| Formula | Case | Theory | Remark | Quadrupole coupling C_Q of ¹⁷O [MHz] | Field-gradient asymmetry η |
|---|---|---|---|---|---|
| amorphous form of InGaZnO$_4$ | O atom (of a hydroxyl; neighbours Ga at 1.92 Å (which has 4 O), In at 2.22 Å (6 O); H at 0.975 Å; 0.97 Å from the defect) at interstitial H (charge -1; as a hydroxyl; nearest metals Ga at 2.4 Å, Zn at 2.7 Å, In at 2.7 Å, Ga at 2.9 Å and Ga at 3.0 Å) | r²SCAN | such values missed their lab check; a learned potential made the glass; metals trap two of the electrons, and in HSE06 such forms are almost never as stable as charge +1; includes a lasting rearrangement of the glass; the sign means little, as η is near 1 | -5.71 | 0.88 |